First-principles data

* NpRuGa2 (space group #63), (112) surface plane: DFT-r2SCAN (remark: on (112), with the saddle 0.32 eV below the gas) energy barrier for dissociating gaseous H2O on the surface (r²SCAN) 0.00 eV
* TbFe6Ga6 (space group #71), (010) surface plane: DFT-r2SCAN (remark: on the TbGa4 side of (010), with the saddle 0.19 eV below the gas) energy barrier for dissociating gaseous H2O on the surface (r²SCAN) 0.00 eV